1. Rh (Fm-3m, No. 225), random substitution of rhodium by iridium, 5.8 defects per 100 lattice sites: PBEsol shortest distance from Ir to the nearest Ir 2.66 Å, shortest distance from Ir to the nearest Rh 2.66 Å, shortest distance from Rh to the nearest Rh 2.65 Å